{"formula": "hydroxylated monoclinic ZrO2(-111) with 4.5 bridging OH/nm²", "case": "reaction OH* + MeSO3H → O3SMe* + H2O (surface group's replacement), 1.33 nm² cell", "xc": "RPBE//r2SCAN+rVV10", "remark": "not checked against measurements; no saddle was found; the barrier from the intact adsorbed state is unknown; the product isn't quite the equation's", "overall activation energy, largest rise from any state to a later one, with desorption included [eV]": 0.00}
{"formula": "dinickel silicide", "sg": "Pnma", "case": "antisite silicon on the nickel sublattice, site of multiplicity 4 and symmetry .m., lowest such form found", "xc": "r2SCAN + dilute-defect thermodynamics with r2SCAN vibrations", "remark": "not checked against measurements", "log10 of the equilibrium defect concentration per lattice site at 400 °C in the stoichiometric crystal": -17.2, "log10 of the equilibrium defect concentration per lattice site at 400 °C with 0.2 at.% excess Ni": -21.6, "log10 of the equilibrium defect concentration per lattice site at 400 °C with 0.2 at.% excess Si": -4.2}